Calculated properties

(0001) face of beta-Si₃N₄ carrying 6.0 NH₂ sites and 6.0 NH sites per nm², band of the antisymmetric N-H stretch of weakly hydrogen-bonded NH2 bonded to Si (5 modes per cell) at the reacting site after the step N-H* + MoF6 → N-MoF5* + HF, 1.5 nm² supercell | rev-vdW-DF2 (remark: such values missed their lab check in r2SCAN+rVV10; other bonds also changed, which the equation doesn't show; the product may have lower forms) | ω_harm (intensity-weighted mean) 3502 1/cm